Formula, System, Functional, Remark, Harmonic wavenumber (intensity-weighted mean) [cm-1]
(101) surface of α-cristobalite SiO₂ with 4.9 Q³ silanols/nm², "band of the C-C stretch of CH bonded to two C and Hf (mixed with the bend of CH bonded to two C and Hf; C-C stretch of CH3 bonded to C; the 3rd highest in wavenumber of 3 such; 2 modes per cell) at the reacting site after the step O-H* + Hf(MeCp)2Me(OMe) → O-Hf(MeCp)2Me* + MeOH, 1.6 nm² surface cell", rev-vdW-DF2, such values missed their lab check in r2SCAN+rVV10; the product may have lower forms, 1244